Simulation summary

VB2 (No. 191), on the lattice of TaB2 by PBEsol -> softest optical mode frequency at q = 0 (negative if unstable) 320.3 1/cm
Ti2Fe (No. 140) by PBEsol -> atomic volume 14.4 Å^3/atom
B2 CoAl, at 9 GPa by PET-OMAD-S (machine-learned potential) -> Voigt–Reuss–Hill shear modulus 132.6 GPa, aggregate Young's modulus Y (VRH) 331.2 GPa, elastic modulus C11 344.0 GPa, elastic modulus C12 158.2 GPa, elastic modulus C44 168.2 GPa, νH 0.249 [measured: CoAl (B2, Pm-3m) at ambient pressure: Young's modulus = 300 GPa (250 K)]
ZnGeN2 (R-3m) by GLLB-SC -> direction-averaged hole mass mh (harmonic mean) 0.763 mₑ